Calculated properties

rhombohedral Al₃GaBN₅ [R3m] by HSE06 -> theoretical smallest direct gap 4.615 eV
CoCu [Pm-3m] by PBEsol -> net moment 0.73 μB/atom
cubic CoIr₇ [Fm-3m] by HSE03 -> density of states within about 0.2 eV of the Fermi level 0.627 states/eV per atom, spin polarisation near the Fermi level -8.00 %, shear modulus (Hill average) 220.2 GPa, Young's modulus (Hill average) 545.8 GPa, elastic constant C11 570.9 GPa, elastic constant C12 237.4 GPa
K6OSe2 [P-3m1], +3% shear strain between [1-100] and [0001] by HSE06 -> theoretical smallest direct gap 2.689 eV, median energy of the optical transitions 6.649 eV, energy relative to the unstrained cell 1.043 meV/atom, shear stress 0.372 GPa
Cu2InGaO4 [R-3m] by r²SCAN -> energy of formation -1.36 eV/atom
monoclinic In₆Sn₆P₂N [C2/m] by PET-OMat-S (machine-learned potential) -> lowest optical phonon at the zone centre (negative if imaginary) -153.0 cm⁻¹
triclinic C₁₀H₁₁NTe [P-1], pressurized to 4 GPa by r2SCAN+D4+SOC -> theoretical smallest direct gap 2.735 eV
monoclinic Sn₇Fe₇F₃₄ [C2/m], same cell size and shape as Fe₇Pb₇F₃₄ by PBEsol0 (remark: doubtful: the cell isn't fully relaxed) -> theoretical band gap 2.25 eV
orthorhombic Al₄Ni₂CoRu [Amm2] by r²SCAN (remark: doubtful: it includes the strain energy of another functional's geometry) -> energy of formation -0.70 eV/atom
tetragonal Cu₄Ni₃Ru [P-4m2] by PET-OMat-S (machine-learned potential) (remark: without LO-TO splitting) -> top optical phonon 264 cm-1
trigonal ordered SnW₀.₅Mo₀.₅S₄ [P3m1] by r2SCAN0 (remark: doubtful: the step to a band edge, which was taken from another method's bands, may not hold here) -> theoretical smallest direct gap 2.156 eV
NaLiCoS2 [Cm] by PBEsol -> transverse speed of sound in a polycrystal 3.000 km/s, elastic Debye temperature 388.9 K